Calculations on strontium chromium oxide (Sr9Cr5O18) (Cmc21, no. 36) with r²SCAN+U yield an electron band mass of 28.00 mₑ.